We ran r²SCAN+rVV10 on wurtzite Al0.75Sc0.25N alloyed with Ca and Zr at 4.17% and 4.17% of the cation sites, respectively (zero stress, single Al32Sc12Zr2Ca2N48 SQS, homogeneous polarization switching via the nonpolar h-BN-like phase) and found that its mean anion–cation relative displacement is 1.053 angstrom and its effective charge of an anion over its travel is -3.02 e.
When wurtzite Al0.75Sc0.25N doped with 8.33% Lu on the cation sites (zero stress, single Al32Sc12Lu4N48 SQS, homogeneous polarization switching via the nonpolar h-BN-like phase) is calculated with r²SCAN+rVV10, the mean anion–cation relative displacement is 1.058 angstrom and the effective charge of an anion over its travel is -3.01 e.
We ran r²SCAN+rVV10 on anion-substituted WZ GaN ([As] = 8.33% of anions) (unstressed, Ga48N44As4 simulation cell, collective (uniform) polarization switching through a layered hexagonal intermediate structure) and found that its mean anion–cation relative displacement is 1.303 angstrom and its effective charge of an anion over its travel is -2.95 e.
We ran r²SCAN+rVV10 on Hf0.5Zr0.5O2 (polar orthorhombic, No. 29) doped with Gd on 6.25% of cation sites and F on 3.12% of anion sites (zero stress, single Hf15Zr15Gd2O62F2 SQS, homogeneous polarization switching via the tetragonal phase) and found that its mean anion–cation relative displacement is 0.564 angstrom and its effective charge of an anion over its travel is -1.89 e.
We ran r²SCAN+rVV10 on Ca-substituted polar orthorhombic HfO2 with Ca on 3.12% of cation sites, having compensating vacancies on 1.56% and uncompensated vacancies on 1.56% of its O sites (unstressed, one Hf31CaO62 SQS, uniform polarization inversion, SA-type oxygen displacement across the cation planes, Pbcm structure on the path) and found that its mean anion–cation relative displacement is 0.702 angstrom and its effective charge of an anion over its travel is -2.02 e.
When Pca2₁ ZrO2 with 6.25% Y on cation sites, compensated by vacancies on 1.56% of O sites (biaxially strained (+2%) (111) film, single Zr30Y2O63 SQS, coherent polarization reversal, O-crossing path through Pbcm (cation planes traversed)) is calculated with r²SCAN+rVV10, the mean anion–cation relative displacement is 0.781 angstrom and the effective charge of an anion over its travel is -2.01 e.
When polar orthorhombic (Pca21) ZrO2 with Gd on 6.25% of the cation sites and compensating vacancies on 1.56% of the O sites ((001) film at -3% biaxial strain, one quasi-random Zr30Gd2O63 cell, uniform polarization reversal with oxygen crossing the cation planes, through Pbcm) is calculated with r²SCAN+rVV10, the mean anion–cation relative displacement is 0.754 angstrom and the effective charge of an anion over its travel is -1.92 e.
We ran r²SCAN+rVV10 on polar orthorhombic (Pca21) Hf0.5Zr0.5O2 with Ga on 6.25% of the cation sites and compensating vacancies on 1.56% of the O sites ((001) film at -3% biaxial strain, one quasi-random Hf15Zr15Ga2O63 cell, uniform polarization reversal through the tetragonal structure) and found that its mean anion–cation relative displacement is 0.542 angstrom and its effective charge of an anion over its travel is -2.07 e.
We ran r²SCAN+rVV10 on polar orthorhombic (Pca21) Hf0.5Zr0.5O2 with Gd on 6.25% of the cation sites, Ti on 3.12% of the cation sites and compensating vacancies on 1.56% of the O sites (stress-free, one quasi-random Zr15Hf14Gd2TiO63 cell, uniform polarization reversal with the polar and spacer layers swapping roles) and found that its mean anion–cation relative displacement is 0.528 angstrom and its effective charge of an anion over its travel is -1.96 e.
When ZrO2 (polar orthorhombic, No. 29) doped with Ga on 12.5% of cation sites and F on 6.25% of anion sites (unstressed, one Zr28Ga4O60F4 SQS, uniform polarization inversion, SA-type oxygen displacement across the cation planes, Pbcm structure on the path) is calculated with r²SCAN+rVV10, the mean anion–cation relative displacement is 0.843 angstrom and the effective charge of an anion over its travel is -1.90 e.
We ran r²SCAN+rVV10 on Pca2₁ HfO2 with 3.12% Ba on cation sites, compensated by vacancies on 1.56% of O sites (biaxially strained (+2%) (001) film, single Hf31BaO63 SQS, coherent polarization reversal through the tetragonal structure) (remark: the tetragonal structure is no minimum here, so the path may pass by others) and found that its mean anion–cation relative displacement is 0.484 angstrom and its effective charge of an anion over its travel is -1.86 e.
We ran r²SCAN+rVV10 on charge-compensated Y/Ce co-doped polar orthorhombic HfO2 (Pca2_1) with Y on 6.25% and Ce on 3.12% of cation sites and vacancies on 1.56% of O sites (stress-free cell, one SQS of composition Hf29Y2CeO63, uniform +P to -P reversal, polar ↔ spacer layers) and found that its mean anion–cation relative displacement is 0.514 angstrom and its effective charge of an anion over its travel is -1.94 e.
We ran r²SCAN+rVV10 on polar orthorhombic (Pca21) HfO2 with Co on 9.38% of the cation sites and compensating vacancies on 4.69% of the O sites (stress-free, one quasi-random Hf29Co3O61 cell, uniform polarization reversal through the tetragonal structure) and found that its mean anion–cation relative displacement is 0.467 angstrom and its effective charge of an anion over its travel is -1.95 e.
We ran r²SCAN+rVV10 on HfO2:Ce (Pca2₁, Ce on 6.25% of cation sites) (biaxially strained (-1%) (111) film, single Hf30Ce2O64 SQS, coherent polarization reversal, O-crossing path through Pbcm (cation planes traversed)) and found that its mean anion–cation relative displacement is 0.691 angstrom and its effective charge of an anion over its travel is -2.05 e.
We ran r²SCAN+rVV10 on Pca2₁ ZrO2 with 3.12% Pb on cation sites, compensated by vacancies on 1.56% of O sites (unstressed, one Zr31PbO63 SQS, uniform polarization inversion, SA-type oxygen displacement across the cation planes, Pbcm structure on the path) and found that its mean anion–cation relative displacement is 0.683 angstrom and its effective charge of an anion over its travel is -2.05 e.
We ran r²SCAN+rVV10 on Pca2₁ ZrO2 with 6.25% Sr on cation sites, compensated by vacancies on 3.12% of O sites (unstressed, one Zr30Sr2O62 SQS, uniform polarization inversion, SA-type oxygen displacement across the cation planes, Pbcm structure on the path) and found that its mean anion–cation relative displacement is 0.691 angstrom and its effective charge of an anion over its travel is -2.00 e.